Computed values

Calculations on SnZnCuO₄ [No. 74] with r2SCAN yield a one-dimensional rms displacement of Cu atoms at 0 K of 0.040 Å, a one-dimensional rms displacement of Zn atoms at 0 K of 0.041 Å, a one-dimensional rms displacement of Sn atoms at 0 K of 0.031 Å and a one-dimensional rms displacement of O atoms at 0 K of 0.053 Å.
Calculations on InScBa₂S₅ [No. 36] with r2SCAN+rVV10 yield a one-dimensional rms displacement of Ba atoms at 0 K of 0.039 Å, a one-dimensional rms displacement of Sc atoms at 0 K of 0.048 Å, a one-dimensional rms displacement of In atoms at 0 K of 0.041 Å and a one-dimensional rms displacement of S atoms at 0 K of 0.054 Å.
With r2SCAN, we obtain for ZrSnO4 [Cmmm] a one-dimensional rms displacement of Zr atoms at 0 K of 0.033 Å, a one-dimensional rms displacement of Sn atoms at 0 K of 0.030 Å and a one-dimensional rms displacement of O atoms at 0 K of 0.054 Å.
With r2SCAN+U, we obtain for MnSrBaO₄ [No. 107] a one-dimensional rms displacement of Ba atoms at 0 K of 0.033 Å, a one-dimensional rms displacement of Sr atoms at 0 K of 0.039 Å, a one-dimensional rms displacement of Mn atoms at 0 K of 0.035 Å and a one-dimensional rms displacement of O atoms at 0 K of 0.057 Å.
With r2SCAN, we obtain for Zn3BeO4 [I-42m] a one-dimensional rms displacement of Zn atoms at 0 K of 0.042 Å, a one-dimensional rms displacement of Be atoms at 0 K of 0.059 Å and a one-dimensional rms displacement of O atoms at 0 K of 0.052 Å.
With r2SCAN, we obtain for ULa₆O₁₂ [No. 148] a one-dimensional rms displacement of La atoms at 0 K of 0.032 Å, a one-dimensional rms displacement of U atoms at 0 K of 0.025 Å and a one-dimensional rms displacement of O atoms at 0 K of 0.060 Å.
With r2SCAN+U, we obtain for ZnGaVO4 [C2/m] a one-dimensional rms displacement of Zn atoms at 0 K of 0.040 Å, a one-dimensional rms displacement of Ga atoms at 0 K of 0.036 Å, a one-dimensional rms displacement of V atoms at 0 K of 0.037 Å and a one-dimensional rms displacement of O atoms at 0 K of 0.052 Å.
With r2SCAN+rVV10, we obtain for CaSb4Te7 [P-3m1] a one-dimensional rms displacement of Ca atoms at 0 K of 0.053 Å, a one-dimensional rms displacement of Sb atoms at 0 K of 0.044 Å and a one-dimensional rms displacement of Te atoms at 0 K of 0.041 Å.
Calculations on Cu2ScInO4 [P-3m1] with r2SCAN yield a one-dimensional rms displacement of Cu atoms at 0 K of 0.051 Å, a one-dimensional rms displacement of Sc atoms at 0 K of 0.043 Å, a one-dimensional rms displacement of In atoms at 0 K of 0.034 Å and a one-dimensional rms displacement of O atoms at 0 K of 0.053 Å.
Calculations on HfMnCuS₄ [No. 74] with r2SCAN yield a one-dimensional rms displacement of Cu atoms at 0 K of 0.049 Å, a one-dimensional rms displacement of Mn atoms at 0 K of 0.047 Å, a one-dimensional rms displacement of Hf atoms at 0 K of 0.036 Å and a one-dimensional rms displacement of S atoms at 0 K of 0.050 Å.
With r2SCAN, we obtain for In₃BiSr₂O₈ [No. 160] a one-dimensional rms displacement of Sr atoms at 0 K of 0.040 Å, a one-dimensional rms displacement of Bi atoms at 0 K of 0.032 Å, a one-dimensional rms displacement of In atoms at 0 K of 0.035 Å and a one-dimensional rms displacement of O atoms at 0 K of 0.058 Å.
With r2SCAN, we obtain for Ga₂La [No. 191] a one-dimensional rms displacement of La atoms at 0 K of 0.036 Å and a one-dimensional rms displacement of Ga atoms at 0 K of 0.047 Å.
With r2SCAN, we obtain for BeHg₃S₄ [No. 121] a one-dimensional rms displacement of Hg atoms at 0 K of 0.046 Å, a one-dimensional rms displacement of Be atoms at 0 K of 0.070 Å and a one-dimensional rms displacement of S atoms at 0 K of 0.052 Å.
With r2SCAN, we obtain for Ba3V4O13 [C2/c] a one-dimensional rms displacement of Ba atoms at 0 K of 0.041 Å, a one-dimensional rms displacement of V atoms at 0 K of 0.044 Å and a one-dimensional rms displacement of O atoms at 0 K of 0.070 Å.
With r2SCAN, we obtain for Pt₃Sr₂O₉ [No. 197] a one-dimensional rms displacement of Sr atoms at 0 K of 0.044 Å, a one-dimensional rms displacement of Pt atoms at 0 K of 0.026 Å and a one-dimensional rms displacement of O atoms at 0 K of 0.053 Å.
With r2SCAN+rVV10, we obtain for BiAuCaSr [No. 216] a one-dimensional rms displacement of Sr atoms at 0 K of 0.046 Å, a one-dimensional rms displacement of Ca atoms at 0 K of 0.058 Å, a one-dimensional rms displacement of Au atoms at 0 K of 0.053 Å and a one-dimensional rms displacement of Bi atoms at 0 K of 0.037 Å.
With r2SCAN, we obtain for Ti₄C₃N [No. 166] a one-dimensional rms displacement of Ti atoms at 0 K of 0.036 Å, a one-dimensional rms displacement of C atoms at 0 K of 0.049 Å and a one-dimensional rms displacement of N atoms at 0 K of 0.050 Å.
With r2SCAN, we obtain for Ga₅AgSe₈ [No. 5] a one-dimensional rms displacement of Ag atoms at 0 K of 0.051 Å, a one-dimensional rms displacement of Ga atoms at 0 K of 0.045 Å and a one-dimensional rms displacement of Se atoms at 0 K of 0.044 Å.
Calculations on SnSrF₆ [No. 148] with r2SCAN yield a one-dimensional rms displacement of Sr atoms at 0 K of 0.045 Å, a one-dimensional rms displacement of Sn atoms at 0 K of 0.040 Å and a one-dimensional rms displacement of F atoms at 0 K of 0.082 Å.
With r2SCAN+U, we obtain for double perovskite TiNiLa₂O₆ a one-dimensional rms displacement of La atoms at 0 K of 0.034 Å, a one-dimensional rms displacement of Ni atoms at 0 K of 0.038 Å, a one-dimensional rms displacement of Ti atoms at 0 K of 0.037 Å and a one-dimensional rms displacement of O atoms at 0 K of 0.057 Å.
Calculations on Ba₆N₂Te₃ [No. 167] with r2SCAN+rVV10 yield a one-dimensional rms displacement of Ba atoms at 0 K of 0.042 Å, a one-dimensional rms displacement of N atoms at 0 K of 0.069 Å and a one-dimensional rms displacement of Te atoms at 0 K of 0.043 Å.
With r2SCAN, we obtain for SnEu [No. 63] a one-dimensional rms displacement of Eu atoms at 0 K of 0.040 Å and a one-dimensional rms displacement of Sn atoms at 0 K of 0.041 Å.
With r2SCAN, we obtain for NbLaNaKO₅ [No. 129] a one-dimensional rms displacement of K atoms at 0 K of 0.070 Å, a one-dimensional rms displacement of Na atoms at 0 K of 0.059 Å, a one-dimensional rms displacement of La atoms at 0 K of 0.033 Å, a one-dimensional rms displacement of Nb atoms at 0 K of 0.033 Å and a one-dimensional rms displacement of O atoms at 0 K of 0.061 Å.
Calculations on GaBiCa₂O₆ [No. 14] with r2SCAN yield a one-dimensional rms displacement of Ca atoms at 0 K of 0.048 Å, a one-dimensional rms displacement of Bi atoms at 0 K of 0.026 Å, a one-dimensional rms displacement of Ga atoms at 0 K of 0.036 Å and a one-dimensional rms displacement of O atoms at 0 K of 0.058 Å.